Calculated properties

Formula & Space group & System & Theory & Remark & Result \\
\hline
Rb2InMnF6 & P-3m1 & - & PBE+U & - & largest spin moment on one atom 4.660 μB \\
bcc Ni & - & - & PBEsol & - & density of states within about 0.2 eV of the Fermi level 1.891 states/eV per atom; mean Fermi velocity 2.821 10⁵ m/s \\
MoWGe$_2$Si$_2$ & No. 99 & - & PBE & doubtful: it includes the strain energy of another functional's geometry & energy of formation -0.1 eV/atom \\
SnPb$_4$Se$_5$ & No. 166 & -1% (0001) biaxial strain & GFN1-xTB (tight binding) & - & volume 25 Å³/atom \\
rutile TiO$_2$ & No. 136 & +4.5% [100]/[001] shear strain & MACE-MPA-0 (machine-learned potential) & - & energy relative to the unstrained cell 7.354 meV/atom; shear stress 4.902 GPa \\
SnGeTe$_2$ & No. 123 & - & PBEsol & - & volume 29 Å³/atom \\
Cd2PI & P3m1 & -0.8% biaxial strain in the (0001) plane & rev-vdW-DF2 & - & lattice constant a 4.358 Å; lattice constant c 7.670 Å; density 5.039 g/cm³; mean distance to the nearest neighbour 2.614 Å; shortest distance from P to its first shell of neighbours 2.463 Å; longest distance from P to its first shell of neighbours 2.522 Å \\
ZnMg$_2$O$_3$ & No. 164 & +1.2% (0001) biaxial strain & LDA & - & energy relative to the unstrained cell 3.317 meV/atom; mean in-plane stress, positive in tension 4.454 GPa \\